First-principles data

r2SCAN ΔSCF on r2SCAN+rVV10 geometries gives a surface Al atom (bonded to 6 Ni and 2 Al, and to N of the adsorbate; 0.2 Å above the adsorbate-free surface's top heavy atom; one of 2 alike) beside reacted SiH(NMe2)3 (split into C6H18N3Si (on Al and Ni) and H (on Ni)) on bare NiAl(110) (coverage 1.08 per nm²) (remark: its lab check passed, but had no case like this; its calibration, in a metal, may not carry over; other products may be lower) an Al 2p3/2 core-level binding energy relative to E_F (calibrated against one experimental peak) of 72.86 eV.
HSE06 ΔSCF on r2SCAN+rVV10 geometries gives an Al atom (bonded to 3 Cl, and to N of the surface) of intact adsorbed AlCl3 on silicon (100) surface (2×1) whose dimers each carry one hydrogen atom and one NH₂ group, with all the groups on the same side of the row (θ = 0.85 nm⁻²) (remark: its lab check passed, but had no case like this; its calibration, in a metal, may not carry over) an E_B(Al 2p3/2) (adsorbate-free surface E_vac = 0, calibrated to one experimental line) of 79.13 eV.
HSE06 ΔSCF on r2SCAN+rVV10 geometries predicts that a surface Al atom (bonded to 3 O, and to F of the adsorbate; 0.2 Å above the adsorbate-free surface's top heavy atom) beside intact adsorbed CHF3 on bare alpha-Al₂O₃ (0001) (θ = 0.73 nm⁻²) (remark: its lab check passed, but had no case like this; its calibration, in a metal, may not carry over) has an E_B(Al 2p3/2) (adsorbate-free surface E_vac = 0, calibrated to one experimental line) of 79.00 eV.
r2SCAN ΔSCF on r2SCAN+rVV10 geometries predicts that a surface Al atom (bonded to 6 Ru and 4 Al, and to Mg of the adsorbate; 0.1 Å below the adsorbate-free surface's top heavy atom) beside reacted MgCp2 (split into C5H5Mg (on Al and Ru) and C5H5 (on Ru)) on bare RuAl(110) surface (θ = 1.00 nm⁻²) (remark: its lab check passed, but had no case like this; its calibration, in a metal, may not carry over; other products may be lower) has an Al 2p3/2 core-level binding energy relative to E_F (calibrated against one experimental peak) of 71.67 eV.
r2SCAN ΔSCF on r2SCAN+rVV10 geometries gives an Al atom (bonded to Cl, and to 3 Cu of the surface) of intact adsorbed AlCl on bare (111)-oriented copper surface (θ = 1.14 nm⁻²) (remark: its lab check passed, but had no case like this; its calibration, in a metal, may not carry over) an Al 2p3/2 core-level binding energy relative to E_F (calibrated against one experimental peak) of 73.28 eV.
PBEsol ΔSCF on r2SCAN+rVV10 geometries gives an Al atom (in C2H6Al; bonded to 2 C, and to 2 N of the surface) of the adsorbed product of the step N-H* + AlMe3 → N-AlMe2* + CH4 on AlN(10-10), with one NH2 on each top Al and one H on each top N (coverage 1.08 per nm²) (remark: its lab check passed, but had no case like this; its calibration, in a metal, may not carry over; the product may have lower forms) an E_B(Al 2p3/2) (adsorbate-free surface E_vac = 0, calibrated to one experimental line) of 77.03 eV.
PBEsol ΔSCF on r2SCAN+rVV10 geometries predicts that an Al atom (bonded to 3 Cl, and to N of the surface) of intact adsorbed AlCl3 on bare TiN(100) (coverage 0.86 per nm²) (remark: its lab check passed, but had no case like this; its calibration, in a metal, may not carry over) has an Al 2p3/2 core-level binding energy relative to E_F (calibrated against one experimental peak) of 75.09 eV.
PBEsol ΔSCF on r2SCAN+rVV10 geometries predicts that a surface Al atom (bonded to 9 Al, and to Al of the adsorbate; 0.1 Å above the adsorbate-free surface's top heavy atom) beside intact adsorbed AlCl3 on bare (111)-oriented aluminum surface (θ = 0.91 nm⁻²) (remark: its lab check passed, but had no case like this) has an Al 2p3/2 core-level binding energy relative to E_F (calibrated against one experimental peak) of 72.49 eV and an Al 2p3/2 binding energy shift relative to the substrate peak of -0.15 eV.